Computed values

1. amorphous In-Ga-Zn oxide (In:Ga:Zn = 2:2:1), O atom (neighbours Zn at 1.97 Å (which has 4 O), In at 2.10 Å (5 O), In at 2.15 Å (5 O), In at 2.55 Å (6 O); 3.25 Å from the defect) at interstitial H (charge -1; as H on metal; nearest metals Ga at 1.6 Å, In at 2.7 Å, Zn at 2.8 Å, In at 3.1 Å and Ga at 3.5 Å): LAK ΔSCF on r²SCAN geometries (remark: not checked against measurements; a learned potential made the glass; usually not the lowest form at this charge; includes a lasting rearrangement of the glass; without the cell's charged background, about 0.2 eV higher per unit of positive charge) core-level O 1s binding-energy shift (relative to its element's mean in the defect-free film) 0.60 eV